Simulation summary

Compound; Symmetry; System; Method; Remark; Result
Ca3Mg; Pm-3m; -; r2SCAN; doubtful; Fermi velocity averaged over the Fermi surface 3.722 10⁵ m/s
NiPdSi2Zr; I-4m2; -; PBEsol; -; "average DOS within approximately ±0.2 eV of the Fermi level 0.611 states/eV per atom; G_VRH 73.34 GPa; Young's modulus E in the Hill approximation 193.7 GPa; elastic stiffness coefficient c11 241.6 GPa; elastic stiffness coefficient c12 128.6 GPa; elastic stiffness coefficient c13 150.0 GPa"
Hg4Se3S; Amm2; at 4 GPa; PBEsol; without LO-TO splitting; highest-frequency Γ mode without LO–TO splitting 282 cm^-1
InNSc2; R-3m; -; SevenNet-0 (machine-learned potential); -; V/N 17.3 A^3/atom
AcGaLi2SSe3; Cm; -; r2SCAN; without LO-TO splitting; highest-frequency Γ mode without LO–TO splitting 360 cm^-1
Cl4In3O4V; Fmm2; -; HSE06+D3(BJ); -; minimum optical phonon frequency ω_min at the Γ point (imaginary modes negative) 80.79 cm^-1
BaAg2S2; I41/amd; -; Hartree-Fock; -; minimum optical phonon frequency ω_min at the Γ point (imaginary modes negative) 30.43 cm^-1
BeSeTe2Zn2; P6_3mc; -; MACE-MPA-0 (machine-learned potential); -; K_0 54 GPa